DFT results

According to r2SCAN with half a core hole, an O atom (neighbours Ga at 1.83 Å (which has 4 O), Ga at 1.92 Å (4 O), In at 2.06 Å (5 O); 1.38 Å from the defect) at an O vacancy (charge +2; the missing O was bonded to 1 In, 2 Ga and 1 Zn; nearest metals Ga at 2.1 Å, Ga at 2.2 Å, In at 2.5 Å, Zn at 2.8 Å and Ga at 3.7 Å) in InGaZnO4 in a low-density amorphous state at 5.53 g/cm³ (1 eV broadening, energy scale calibrated to ZnO's measured peak) (remark: such values missed their lab check; a learned potential made the glass) has an O K-edge absorption onset at a cross section of 0.25 Mb of 532.17 eV, an E_centroid (O K-edge XAS, 528–548 eV) of 539.39 eV, a location of the 1st of 4 maxima in the O K-edge absorption cross-section of 534.3 eV, an absorption peak position E_peak at the O K edge (peak 2 of 4) of 536.6 eV, an energy of the 3rd of 4 peaks in the O K-edge XAS spectrum of 544.0 eV and a photon energy of the 4th of 4 absorption maxima at the oxygen K edge of 546.5 eV.
At the r2SCAN+rVV10//rev-vdW-DF2 level, the elementary step cyclo[CH2CH2CHCHCH]* → c-C5H6* + H* on RhAl(110) (Al/Rh termination) (remark: the same calculation in rev-vdW-DF2 missed its lab check) shows an activation energy (E_a) relative to the adsorbed reactant state of 0.79 eV.
At the r2SCAN+rVV10 level, the etch step (*Si)GeI3 → *SiI + GeI2(g) (GeI2 leaving) on Si(111) surface with each topmost Si atom bonded to one H atom (1.15 nm² cell) (remark: so low a frequency is only rough) shows a lower bound on the magnitude of the TS imaginary frequency of 77 1/cm.
According to PBE0-D3(BJ)/SMD//B3LYP-D4, the aqueous SiF2-Si + H2O reaction (Si–Si cleavage, (100)-like edge of the H-capped Si10 cage) (3 further explicit waters, in pure water, associative path) (remark: this method missed its lab check) has a Gibbs free energy of association of the separated reactants into the reactant complex at 25 °C of 32.0 kJ/mol, a ΔG_TS1 referenced to the separate reactants (Si–O bond making and H transfer, T = 25 °C) of 43.0 kJ/mol, a ΔG(INT1, adduct) at 25 °C relative to separated reactants of 30.1 kJ/mol, a Gibbs energy change from the separated reactants to transition state 2 (Si–Si bond scission) at 25 °C of 56.6 kJ/mol, a second-intermediate free energy referenced to the free reactants (bond broken, entering group bonded to the centre, 25 °C) of 44.3 kJ/mol and a ΔG‡ of TS3 (step with 2 H transfers) with respect to the separated reactants at 25 °C of 47.5 kJ/mol.